Computed values

At the DFT-PBE level, LaIr2P2 (lanthanum iridium phosphide) (I4/mmm, No. 139) shows a net magnetic moment μ of 0.00 μB per atom.
At the DFT (r2SCAN) level, ordered NiTe0.5Se0.5 (P-6m2, No. 187) shows a net magnetic moment μ of 0.00 μB per atom.